We ran DFT (PBEsol) on YZrCd2 in P4/mmm, tetragonal and found that its theoretical band gap is 0.00 eV.